crystal	system	functional	remark	desorption energy of the volatile etch product [eV]
clean wurtzite ZnO(10-10) surface	reaction Zn(tfac)2* + 2 H* (on O) → Zn vacancy holding 2 H + Zn(tfac)2(g) (tfac = trifluoroacetylacetonate) at a top Zn atom (originally bonded to 3 O), 1.34 nm² cell	rev-vdW-DF2//r2SCAN+rVV10	not checked against measurements; a state may be metastable; crowded by its periodic images	2.54
alpha-AlF3 (01-12) slab with one surplus AlF3 formula unit on the surface	reaction AlBr3* → AlBr3(g) at the added Al atom (originally bonded to 5 F), 1.92 nm² cell	ωB97M-V//r2SCAN+rVV10	not checked against measurements; a state may be metastable	2.76
fluorinated α-Al2O3 (0001) surface with an F coverage of 10.2 nm⁻²	reaction Al* + 3 F* → Al vacancy + AlF3(g) at a top Al atom (originally bonded to 3 F and 3 O), in a rebuilt form of the surface, 1.37 nm² cell	r2SCAN+rVV10	not checked against measurements; the starting site has a lower form; the surface has many rebuilt forms, and lower ones may exist	4.73
F-terminated m-HfO2(-111) (18.3 F nm⁻²)	reaction Hf(CH3CN)2* + 4 F* → Hf vacancy + HfF4(CH3CN)2(g) at a top Hf atom (originally bonded to already come out onto the surface, 6.3 Å from its site, and has 6 F), in a rebuilt form of the surface, 1.31 nm² cell	r2SCAN+rVV10	not checked against measurements; the surface has many rebuilt forms, and lower ones may exist; the surface is metastable, as it has a lower form	4.44
(100) face of β-ZrF4	reaction Zr(C2H5)4* → Zr vacancy + Zr(C2H5)4(g) at a top Zr atom (originally bonded to 6 F), 1.54 nm² cell	r2SCAN+rVV10	not checked against measurements	1.09